Simulation summary

MnS2 in R-3m, sheet, 1 layer / rev-vdW-DF2 / cleavage energy E_cl 0.3 J m-2
SnTeS4 in C2/m, sheet, 1 layer / rVV10 / cleavage energy E_cl 0.4 J m-2